r2SCAN gives NaCdBr3 [#148] a G_Hill of 9.14 GPa, a modulus of elasticity (Hill average) of 24.49 GPa, an elastic tensor component C11 of 39.95 GPa, an elastic tensor component C12 of 21.43 GPa and an elastic tensor component C13 of 18.16 GPa. LDA predicts that ZrS2 (zirconium disulfide) [#186] has a reciprocal of the direction-averaged inverse hole effective mass of 0.640 m_e, a G_Hill of 24.08 GPa, a modulus of elasticity (Hill average) of 61.25 GPa, an elastic tensor component C11 of 148.3 GPa and an elastic tensor component C12 of 33.22 GPa. MACE-MPA-0 (machine-learned potential) gives Sc2PtGa [#123] an elastic tensor component C44 of 55.18 GPa, a Poisson's ratio (Hill) of 0.317, a longitudinal sound speed in the polycrystalline material of 4.250 km s⁻¹, a transverse elastic wave velocity in the polycrystal of 2.198 km s⁻¹ and a Debye temperature (elastic) of 277.2 K. r2SCAN predicts that ZnGa2S2TeSe [#1] has an electron effective mass of 0.20 m_e. PBEsol gives MnGa2BiO8 [#65] (cell parameters taken from MnGa2SbO8) a mean density of states in a window of roughly ±0.4 eV centred on EF of 0.249 states/eV per atom, a spin polarization near EF of 67.80 % and a largest local spin magnetic moment μ_spin of 1.833 μ_B. SevenNet-l3i5 (machine-learned potential) gives Nb4Ag [#87] a bulk modulus B0 of 142 GPa. HSE06 gives Cs6OSe2 [#164] (under 1 GPa) a computed minimum vertical band gap of 3.075 eV and a reciprocal of the direction-averaged inverse hole effective mass of 1.135 m_e. DSH predicts that LiYbTe2 [#166] (remark: 4f levels left out) has a computed bandgap of 1.76 eV. r2SCAN0 gives stillwellite-type calcium borophosphate a computed minimum vertical band gap of 8.573 eV. WC predicts that SrZrSbPO8 [#8] (cell parameters taken from SrZrSbAsO8) (remark: doubtful) has a reciprocal of the direction-averaged inverse hole effective mass of 4.308 m_e. PBEsol predicts that alpha-magnesium sesquicarbide has a volume of 12.5 Å³ per atom. PBEsol gives RuAl3 [#194] (+2% (11-20) biaxial strain, out-of-plane dimension fixed) a mean density of states in a window of roughly ±0.2 eV centred on EF of 0.264 states/eV per atom, an E(ε) − E(0) of 11.95 meV atom⁻¹ and a direction-averaged in-plane stress σip (positive for tension) of 6.106 GPa. MS2 predicts that MoIr3 [P63/mmc] has a computed bandgap of 0.00 eV. MACE-MPA-0 (machine-learned potential) predicts that CsGdS2 [P63/mmc] has a formation energy from the elements of -1.85 eV per atom. HSE06 gives PbHSeBr [#186] a computed bandgap of 3.28 eV. LDA predicts that Y6In2CN [#123] (remark: doubtful: it includes the strain energy of another functional's geometry) has a formation energy from the elements of -0.91 eV per atom.